Q: What does r2SCAN+D4 give for MgO (Fm-3m) (at 1.5 GPa)?
A: The m<sub>e</sub>* is 0.37 m_e.

Task: estimate the DFT (LDA) result for HgS<sub>3</sub>Zn<sub>2</sub> (P3m1, no. 156).
Answer: m<sub>e</sub>* 0.10 m_e

Q: What does RPBE give for rock-salt BaS (Fm-3m) (+0.75% biaxial strain in the (111) plane)?
A: The m<sub>e</sub>* is 0.47 m_e.

Task: estimate the DFT (PBEsol) result for Al<sub>3</sub>AsSb<sub>2</sub> (P3m1, no. 156).
Answer: m<sub>e</sub>* 0.10 m_e

Q: What does DFT (PBEsol) give for antifluorite Rb2S (Fm-3m) (at 6 GPa)?
A: The m<sub>e</sub>* is 0.33 m_e.

Q: What does mBJ give for beta-cristobalite-type GeO<sub>2</sub> (I-42d, no. 122)?
A: The m<sub>e</sub>* is 0.67 m_e.

Q: What does DFT (PBE) give for 3C-GaP (+1.6% biaxial strain in the (001) plane)?
A: The m<sub>e</sub>* is 0.33 m_e.
Measurements on GaP (F-43m) find an electron mass of 0.25 m_e (n-type, cyclotron mass, B along [100], pulsed-field cyclotron resonance).

Task: estimate the WC result for 3C-SiC (F-43m) (+1.6% uniaxial strain along [110]) (remark: doubtful: differences from other cells or methods may come from unequal k-meshes, smearings or other settings).
Answer: m<sub>e</sub>* 0.30 m_e
In the lab, unstrained SiC (3C, F-43m) shows an electron mass of 0.32 m_e (conductivity).

Task: estimate the DFT (r2SCAN) result for ordered Ga<sub>0.5</sub>Al<sub>0.5</sub>P (P-4m2, no. 115) (+2% biaxial strain in the (001) plane).
Answer: m<sub>e</sub>* 0.29 m_e

Task: estimate the DFT (PBEsol) result for wurtzite AlN (P63mc) (-3% uniaxial strain along [1-100]).
Answer: m<sub>e</sub>* 0.30 m_e

Task: estimate the DFT (LDA) result for BP (P-6m2, no. 187).
Answer: m<sub>e</sub>* 0.30 m_e
In experiments on BP (zincblende, F-43m), the electron mass is 0.67 m_e (300 K).

Q: What does DFT (PBEsol) give for ordered In<sub>0.5</sub>Al<sub>0.5</sub>P<sub>0.5</sub>As<sub>0.5</sub> (Pmm2, no. 25) (-1% biaxial strain in the (001) plane) (remark: doubtful)?
A: The m<sub>e</sub>* is 0.30 m_e.

Task: estimate the DFT (LDA) result for Ba<sub>3</sub>PbSe<sub>4</sub> (Pm-3m, no. 221).
Answer: m<sub>e</sub>* 0.18 m_e

Q: What does DFT (PBE) give for ordered Mg<sub>0.5</sub>Cd<sub>0.5</sub>Te (P-4m2, no. 115)?
A: The m<sub>e</sub>* is 0.12 m_e.

Task: estimate the GLLB-SC result for stishovite (O<sub>2</sub>Si) (P4<sub>2</sub>/mnm, no. 136) (-1.2% uniaxial strain along [110]).
Answer: m<sub>e</sub>* 0.46 m_e
As measured, O2Si (amorphous) has an electron mass of 0.5 m_e (film, tunnelling effective mass, thermally grown thin oxide, Fowler-Nordheim tunnelling).

Q: What does DFT (LDA) give for rock-salt PbSe (Fm-3m) (+2.25% biaxial strain in the (001) plane) (remark: doubtful: the gap is so narrow that the bands may be inverted)?
A: The m<sub>e</sub>* is 0.11 m_e.
In experiments on unstrained PbSe (Fm-3m), the electron mass is 0.07 m_e (300 K).

Q: What does DFT (PBEsol) give for AlN<sub>2</sub>Y (P3m1, no. 156) (-1.5% biaxial strain in the (0001) plane)?
A: The m<sub>e</sub>* is 0.26 m_e.

Q: What does WC give for ZB InP?
A: The m<sub>e</sub>* is 0.06 m_e.
Measurements on InP (F-43m) find an electron mass of 0.077 m_e (zincblende, 300 K).

Task: estimate the TPSS result for ordered Ga<sub>0.5</sub>Al<sub>0.5</sub>P<sub>0.5</sub>Sb<sub>0.5</sub> (Pmm2, no. 25).
Answer: m<sub>e</sub>* 0.15 m_e

Q: What does DFT (LDA) give for O<sub>3</sub>PbTi (P4mm, no. 99) (at 8 GPa) (remark: doubtful)?
A: The m<sub>e</sub>* is 0.66 m_e.

Q: What does DFT (PBE) give for Al<sub>2</sub>N<sub>3</sub>Sc (I-4m2, no. 119)?
A: The m<sub>e</sub>* is 0.47 m_e.

Task: estimate the DFT (r2SCAN) result for ordered Sc<sub>0.5</sub>Ga<sub>0.5</sub>N (P3m1, no. 156).
Answer: m<sub>e</sub>* 0.22 m_e

Q: What does DFT (LDA) give for K3BrO (Pm-3m) (on the lattice of K3AuO)?
A: The m<sub>e</sub>* is 0.32 m_e.

Task: estimate the PBE+D4 result for MgO<sub>3</sub>Zn<sub>2</sub> (I-4m2, no. 119).
Answer: m<sub>e</sub>* 0.21 m_e

Q: What does revTPSS give for ordered CdS<sub>0.5</sub>Se<sub>0.5</sub> (P-4m2, no. 115)?
A: The m<sub>e</sub>* is 0.10 m_e.

Task: estimate the revPBE+D3 result for zinc-blende AlP (+0.5% biaxial strain in the (001) plane) (remark: doubtful: the result may have an error that comes from the set-up or the analysis).
Answer: m<sub>e</sub>* 0.34 m_e

Task: estimate the GLLB-SC result for sellaite (F<sub>2</sub>Mg) (at 4 GPa).
Answer: m<sub>e</sub>* 0.60 m_e

Task: estimate the WC result for rock-salt SrO (Fm-3m).
Answer: m<sub>e</sub>* 0.51 m_e
When it is measured, the electron mass is 0.77 m_e (polaron, Hall mobility).

Task: estimate the mBJ result for zinc-blende GaAs (F-43m) (+2.25% shear strain between [110] and [001]).
Answer: m<sub>e</sub>* 0.08 m_e
Experiment gives unstrained GaAs (zincblende, F-43m) an electron mass of 0.068 m_e.

Q: What does PBE+D3(BJ) give for CaC2-type BaO<sub>2</sub> (at 10 GPa)?
A: The m<sub>e</sub>* is 0.52 m_e.

Task: estimate the DFT (PBEsol) result for Ruddlesden-Popper Sr2TiO4 (I4/mmm) (remark: doubtful).
Answer: m<sub>e</sub>* 0.59 m_e

Q: What does DFT (PBEsol) give for MgIn2S4 (Fd-3m)?
A: The m<sub>e</sub>* is 0.38 m_e.